Computed values

(Ga2O3)0.602(In2O3)0.25(ZnO)0.148 glass by r2SCAN+rVV10 (remark: a learned potential made the glass) → minimum thermal conductivity κ_min at room temperature from the Cahill model 0.99 W m⁻¹ K⁻¹, high-temperature limit of the Cahill-Pohl minimum thermal conductivity 1.1 W m⁻¹ K⁻¹, speed of sound (longitudinal) 5.25 km s⁻¹, shear wave velocity 2.69 km s⁻¹
amorphous Si53Al39Ti8 oxide by HSE06 (remark: a learned potential made the glass) → calculated E_gap (incl. tail states) 4.582 eV
(ZrO2)0.639(Al2O3)0.197(Ta2O5)0.163 glass by r2SCAN+rVV10 (remark: a learned potential made the glass; this method failed its lab check; its conductivities tend to be low) → vibrational thermal conductivity at 600 K in the Allen–Feldman model 1.11 W m⁻¹ K⁻¹
amorphous Sc37Hf35Zr28 oxynitride with 12% N by r2SCAN+rVV10 (remark: a learned potential made the glass) → minimum thermal conductivity κ_min at room temperature from the Cahill model 1.1 W m⁻¹ K⁻¹, high-temperature limit of the Cahill-Pohl minimum thermal conductivity 1.2 W m⁻¹ K⁻¹, speed of sound (longitudinal) 5.78 km s⁻¹, shear wave velocity 3.00 km s⁻¹
Si0.78B0.13Al0.09O1.62N0.18 glass by r2SCAN+rVV10 (remark: a learned potential made the glass) → speed of sound (longitudinal) 6.00 km s⁻¹, shear wave velocity 3.55 km s⁻¹
In20Ga8Se6S66 glass by r2SCAN with HSE06's shift (remark: a learned potential made the glass) → refractive index at 1550 nm 2.348
(SiO2)0.693(Al2O3)0.307 glass by r2SCAN+rVV10 (remark: a learned potential made the glass) → electronic dielectric constant εel 2.39, static dielectric constant (electronic + ionic) 5.58
amorphous Nb47Ti38Si15 oxide by r2SCAN+rVV10 (remark: a learned potential made the glass) → electronic dielectric constant εel 4.37, static dielectric constant (electronic + ionic) 19.9
Hf16.67Si16.67O66.67 glass (at.%), Ce incorporated on the Si site, averaged over sites by r2SCAN (remark: the same calculation in HSE06 failed its lab check; a learned potential made the glass) → donor level (0/1+) above Ev 0.00 eV, acceptor level (1−/0) above Ev 2.94 eV
Ge28Te62Se10 glass by r2SCAN+rVV10 (remark: a learned potential made the glass; this method failed its lab check; its conductivities tend to be low) → AF thermal conductivity at room temperature 0.130 W m⁻¹ K⁻¹, thermal diffusivity (300 K) 0.110 mm²/s
amorphous As11Ge11Se62Te16 by r2SCAN (remark: a learned potential made the glass) → total dielectric constant (electronic + ionic) 11.737
amorphous Si59Mg33Al8 oxide by r2SCAN+rVV10 (remark: a learned potential made the glass) → electronic dielectric constant εel 2.45, static dielectric constant (electronic + ionic) 6.21
In14Sb10Te76 glass by r2SCAN+rVV10 (remark: a learned potential made the glass) → harmonic cV at 100 K 0.169 J g⁻¹ K⁻¹, harmonic cV at 150 K 0.184 J g⁻¹ K⁻¹, harmonic cV at 200 K 0.190 J g⁻¹ K⁻¹, harmonic cV at 250 K 0.193 J g⁻¹ K⁻¹, harmonic cV at room temperature 0.195 J g⁻¹ K⁻¹, harmonic cV at 400 K 0.197 J g⁻¹ K⁻¹
glassy Co70Hf18Al12 by r2SCAN (remark: a learned potential made the glass) → harmonic cV at 100 K 0.189 J g⁻¹ K⁻¹, harmonic cV at 150 K 0.247 J g⁻¹ K⁻¹, harmonic cV at 200 K 0.276 J g⁻¹ K⁻¹, harmonic cV at 250 K 0.292 J g⁻¹ K⁻¹, harmonic cV at room temperature 0.301 J g⁻¹ K⁻¹, harmonic cV at 400 K 0.312 J g⁻¹ K⁻¹
amorphous Al40Si30Y30 oxynitride with 12% N by r2SCAN+rVV10 (remark: a learned potential made the glass; this method failed its lab check; its conductivities tend to be low) → vibrational thermal conductivity at 100 K in the Allen–Feldman model 0.432 W m⁻¹ K⁻¹, vibrational thermal conductivity at 150 K in the Allen–Feldman model 0.613 W m⁻¹ K⁻¹, vibrational thermal conductivity at 200 K in the Allen–Feldman model 0.742 W m⁻¹ K⁻¹, vibrational thermal conductivity at 250 K in the Allen–Feldman model 0.835 W m⁻¹ K⁻¹, vibrational thermal conductivity at 400 K in the Allen–Feldman model 0.990 W m⁻¹ K⁻¹, vibrational thermal conductivity at 500 K in the Allen–Feldman model 1.04 W m⁻¹ K⁻¹
Al0.44Si0.4Ta0.16O1.447N0.276 glass by a learned potential → density 3.674 g/cm3, number of atoms per unit volume 76.179 atoms/nm³, average cation coordination number 4.327
Ga12Ge46Sb11Se31 glass by r2SCAN+rVV10 (remark: a learned potential made the glass; this method failed its lab check; its conductivities tend to be low) → vibrational thermal conductivity at 100 K in the Allen–Feldman model 0.201 W m⁻¹ K⁻¹, vibrational thermal conductivity at 150 K in the Allen–Feldman model 0.218 W m⁻¹ K⁻¹, vibrational thermal conductivity at 200 K in the Allen–Feldman model 0.225 W m⁻¹ K⁻¹, vibrational thermal conductivity at 250 K in the Allen–Feldman model 0.229 W m⁻¹ K⁻¹, vibrational thermal conductivity at 400 K in the Allen–Feldman model 0.233 W m⁻¹ K⁻¹, vibrational thermal conductivity at 500 K in the Allen–Feldman model 0.234 W m⁻¹ K⁻¹
amorphous InGaO3 by r2SCAN+rVV10 (remark: a learned potential made the glass) → harmonic cV at 100 K 0.182 J g⁻¹ K⁻¹, harmonic cV at 150 K 0.265 J g⁻¹ K⁻¹, harmonic cV at 200 K 0.329 J g⁻¹ K⁻¹, harmonic cV at 250 K 0.376 J g⁻¹ K⁻¹, harmonic cV at room temperature 0.411 J g⁻¹ K⁻¹, harmonic cV at 400 K 0.456 J g⁻¹ K⁻¹
Sb42Se58 glass by r2SCAN+rVV10 (remark: a learned potential made the glass) → harmonic cV at 100 K 0.199 J g⁻¹ K⁻¹, harmonic cV at 150 K 0.227 J g⁻¹ K⁻¹, harmonic cV at 200 K 0.239 J g⁻¹ K⁻¹, harmonic cV at 250 K 0.245 J g⁻¹ K⁻¹, harmonic cV at room temperature 0.249 J g⁻¹ K⁻¹, harmonic cV at 400 K 0.253 J g⁻¹ K⁻¹
glassy Zr61W39 by r2SCAN (remark: a learned potential made the glass; some cells are partly ordered) → electrical resistivity at room temperature from the Kubo-Greenwood formula 148 μΩ-cm
(Ga2O3)0.467(In2O3)0.402(ZnO)0.131 glass by r2SCAN+rVV10 (remark: a learned potential made the glass) → average Z*(Ga) 2.93 e, average Z*(In) 3.24 e, average Z*(O) -2.05 e, average Z*(Zn) 2.14 e
La0.54Al0.46O0.947N0.368 glass by r2SCAN+rVV10 (remark: a learned potential made the glass) → density 5.175 g/cm3, modulus of elasticity in tension 99.033 GPa, average cation coordination number 5.342, average nearest-neighbor bond length 2.271 angstrom, formation energy -2.883 eV per atom
In40O60 glass (at.%), Y incorporated on the In site, averaged over sites by HSE06 (remark: this method missed its lab check; a learned potential made the glass; only 3 of 6 sites gave a value) → vertical defect level above Ev, charge state +1 to 0 2.08 eV, vertical CTL (+1 → 0) depth from the CBM 0.08 eV
amorphous Al61Zr32Nb7 oxide by r2SCAN (remark: a learned potential made the glass) → total dielectric constant (electronic + ionic) 14.278
amorphous Si69Zr24B7 oxide by r2SCAN+rVV10 (remark: a learned potential made the glass; the cells have voids) → average Z*(B) 2.37 e, average Z*(O) -1.79 e, average Z*(Si) 3.34 e, average Z*(Zr) 4.32 e
glassy Ta62Nb23Pd7B8 by r2SCAN (remark: a learned potential made the glass) → harmonic cV at 500 K 0.171 J g⁻¹ K⁻¹, harmonic cV at 600 K 0.173 J g⁻¹ K⁻¹
Sb29Te71 glass by r2SCAN+rVV10 (remark: a learned potential made the glass; its conductivities tend to be high) → minimum thermal conductivity κ_min at room temperature from the Cahill model 0.23 W m⁻¹ K⁻¹, high-temperature limit of the Cahill-Pohl minimum thermal conductivity 0.23 W m⁻¹ K⁻¹, speed of sound (longitudinal) 2.21 km s⁻¹, shear wave velocity 1.17 km s⁻¹
Si30B15N55 glass (at.%, ρ = 2.854 g/cm³) by r2SCAN+rVV10 (remark: a learned potential made the glass; this method failed its lab check; its conductivities tend to be low) → vibrational thermal conductivity at 600 K in the Allen–Feldman model 1.85 W m⁻¹ K⁻¹
Ga23Te77 glass by r2SCAN+rVV10 (remark: a learned potential made the glass) → harmonic cV at 100 K 0.175 J g⁻¹ K⁻¹, harmonic cV at 150 K 0.196 J g⁻¹ K⁻¹, harmonic cV at 200 K 0.205 J g⁻¹ K⁻¹, harmonic cV at 250 K 0.209 J g⁻¹ K⁻¹, harmonic cV at room temperature 0.212 J g⁻¹ K⁻¹, harmonic cV at 400 K 0.215 J g⁻¹ K⁻¹
Ge18Si10Se51.1S20.9 glass by a learned potential → density 3.214 g/cm3, number of atoms per unit volume 30.743 atoms/nm³, mean coordination number 2.565
Ge35Sb20Se45 glass by r2SCAN+rVV10 (remark: a learned potential made the glass) → density 5.053 g/cm3, modulus of elasticity in tension 30.246 GPa, mean coordination number 2.967, average nearest-neighbor bond length 2.545 angstrom, formation energy -0.098 eV per atom
(ZnO)0.389(MgO)0.292(SnO2)0.238(In2O3)0.081 glass by r2SCAN+rVV10 (remark: a learned potential made the glass) → density 5.58 g/cm3